DFT results

compound; system; method; remark; result
bare (0001) face of cobalt; "reaction C2H3O2* + H2 → AcOH + H* at a full inhibitor layer of acetic acid (bound by AcOH → C2H3O2* + ½ H2; 6.8 per nm²), slab cell with a surface area of 1.47 nm²"; rev-vdW-DF2//r2SCAN+rVV10; "r2SCAN+rVV10 missed its lab check on layers' densities and losses; includes a rearrangement of the surface"; activation barrier (from the adsorbed state) 0.22 eV
Si(100)-(2×1):OH,H (one pair per dimer, OH confined to one side of the dimer row); reaction Si-H* + Ru(dmbd)(CO)3 → Si-Ru(CO)3(dmbd·H)* (Ru(dmbd)(CO)3 = tricarbonyl(2,3-dimethylbutadiene)ruthenium), supercell area 1.18 nm², p_gas = 10 Pa; transition-state theory on rev-vdW-DF2//r2SCAN+rVV10; "this method missed its lab check on sticking probabilities; the saddle may be that of another motion; with estimated vibrations"; log10 of the rate constant of the reaction from the adsorbed state in s⁻¹ (250 °C) -1.1
bare (110) face of tungsten; "reaction [C3H4F3S]* + MoCl5 → Cl* + [C3H4F3S]MoCl4 at a full inhibitor layer of CF3C2H4SH (bound by CF3C2H4SH → C3H4SF3* + ½ H2; 6.1 per nm²), supercell area 1.48 nm², p_gas = 10 Pa"; transition-state theory on rev-vdW-DF2//r2SCAN+rVV10; "not checked against measurements; from a constrained structure, not a true saddle; the top may be a constrained point on the way into the layer; with estimated vibrations"; log10 of the rate constant of the reaction from the adsorbed state in s⁻¹ (400 °C) -33.7
hydroxylated monoclinic HfO2(-111), with 2.3 terminal OH and 2.3 bridging OH per nm²; reaction Ru(dmbd)(CO)3 → Ru(dmbd)(CO)2* + CO (Ru(dmbd)(CO)3 = tricarbonyl(2,3-dimethylbutadiene)ruthenium), 1.31 nm² cell, gas at 10 Pa; transition-state theory on optB88-vdW//r2SCAN+rVV10; "not checked against measurements; with estimated vibrations"; "Arrhenius activation energy of desorption of the gaseous product (250 °C) 0.61 eV; log10 of the rate constant of desorption of the gaseous product in s⁻¹ (250 °C) 7.8"